Computed values

| formula | case | method | remark | harmonic vibrational frequency (intensity-weighted average) [cm-1] |
|---|---|---|---|---|
| otherwise H-passivated Si(001)-(2×1) surface | band of the Si-Cl stretch of Cl bonded to Si (mixed with the motion of the slab's own bonds; 2 modes per cell) at the reacting site after the step SiH2Cl2(g) → SiH2Cl* + Cl* (at the two atoms of one dimer (bare Si and bare Si)), 2.4 nm² surface cell | rev-vdW-DF2 | the product may have lower forms | 515 |